Simulation summary

Task: estimate the optB88-vdW//PBE0-D3(BJ) result for the gas-phase reaction Ta(CH3)3Cl2 → Ta(CH2)(CH3)Cl2 + CH4 (remark: the same calculation in ωB97M-V missed its lab check on main-group barriers).
Answer: ΔH‡(298 K), single step 148.9 kJ/mol

Task: estimate the CCSD(T)//PBE0-D3(BJ) result for the gas-phase reaction ZrCp2Cl2 + HF → ZrCpFCl2 + CpH (remark: not checked against measurements; the barrier from the reactants' complex may be much higher).
Answer: single-step enthalpy of the transition state relative to separated reactants at 298 K 101.5 kJ/mol

Task: estimate the PW6B95-D3(BJ)//ωB97X-D3(BJ) result for In(CH₃)₃ + SiHCl₃ → In(SiCl₃)(CH₃)₂ + CH₄ (silylation, gas phase) (remark: not checked against measurements).
Answer: enthalpy of activation at 298 K (singlet pathway, from separated reactants) 123.5 kJ/mol

Task: estimate the CCSD(T)//PBE0-D3(BJ) result for the gas-phase reaction Al(NHMe)3 → AlH(NHMe)2 + HN=CH2 (remark: not checked against measurements).
Answer: one-step activation enthalpy at 298 K 193.3 kJ/mol

Task: estimate the PW6B95-D3(BJ)//ωB97X-D3(BJ) result for the gas-phase protolysis CoCp2 + HI → CoCpI + CpH (remark: the same calculation in ωB97M-V missed its lab check on activation energies).
Answer: enthalpy of activation at 298 K relative to the separated reactants on the quartet path 60.1 kJ/mol

Task: estimate the ωB97M(2)//PBE0-D3(BJ) result for the gas-phase reaction SeH(NiPr2) → Se + HNiPr2 (remark: not checked against measurements; the products need a change of spin).
Answer: one-step activation enthalpy at 298 K 131.8 kJ/mol

Q: What does CCSD(T)//PBE0-D3(BJ) give for the gas-phase reaction SiHMe3 → SiMe2 + CH4 (remark: the same calculation in ωB97M-V missed its lab check)?
A: The one-step activation enthalpy at 298 K is 314.9 kJ/mol.

Task: estimate the PBE0-D3(BJ)//ωB97X-D3(BJ) result for the gas-phase abstraction Ni(dmap)2 + H → Ni(CH3N(CH2)CH2CH(CH3)O)(dmap) + H2 (dmap: 1-dimethylamino-2-propoxide) (remark: the same calculation in ωB97M-V missed its lab check on activation energies; spin-contaminated).
Answer: activation enthalpy at 298 K relative to the separated reactants on the doublet surface 14.8 kJ/mol

Task: estimate the ωB97M-V//ωB97X-D3(BJ) result for the gas-phase oxidative addition Rh(C2H4)Cp + NH3 → RhH(C2H4)(NH2)Cp (remark: this method missed its lab check on activation energies).
Answer: enthalpy of activation at 298 K (singlet pathway, from separated reactants) 31.6 kJ/mol

Q: What does ωB97M-V//PBE0-D3(BJ) give for the gas-phase reaction Al(CH2CHCH2)I2 → AlHI2 + CH2CCH2 (remark: this method missed its lab check on main-group barriers)?
A: The ΔH‡(298 K), single step is 183.8 kJ/mol.

Q: What does CCSD(T)//ωB97M-V give for the gas-phase reaction TaEt5 → TaHEt4 + C2H4 (remark: not checked against measurements; the saddle lies below the separated products)?
A: The one-step activation enthalpy at 298 K is 95.9 kJ/mol.

Q: What does CCSD(T)//PBE0-D3(BJ) give for the gas-phase reaction InMe2(dmp) + NH3 → InMe2(NH2) + NMe2Pr (dmp: 3-dimethylaminopropyl) (remark: not checked against measurements; the barrier from the reactants' complex may be much higher)?
A: The single-step enthalpy of the transition state relative to separated reactants at 298 K is 115.9 kJ/mol.

Task: estimate the r2SCAN-D4//ωB97X-D3(BJ) result for the gas-phase oxidative addition RhH(CO)3 + HCl → RhH2Cl(CO)3 (remark: the same calculation in ωB97M-V missed its lab check on activation energies).
Answer: enthalpy of activation at 298 K (singlet pathway, from separated reactants) 27.4 kJ/mol

Task: estimate the PW6B95-D3(BJ)//ωB97X-D3(BJ) result for the gas-phase ligand-exchange reaction SnCl₄ + SiH₂I₂ → SnCl₃I + SiH₂ClI (remark: not checked against measurements).
Answer: enthalpy of activation at 298 K (singlet pathway, from separated reactants) 85.9 kJ/mol

Task: estimate the ωB97M(2)//PBE0-D3(BJ) result for the gas-phase reaction CH3CH(CH3)OH → CH3CHCH2 + H2O (remark: the same calculation in ωB97M-V missed its lab check on main-group barriers).
Answer: ΔH‡(298 K), single step 268.7 kJ/mol

Q: What does ωB97M(2)//PBE0-D3(BJ) give for the gas-phase reaction InMe2(NEtMe) → InHMe2 + MeN=CHMe (remark: not checked against measurements)?
A: The one-step activation enthalpy at 298 K is 133.4 kJ/mol.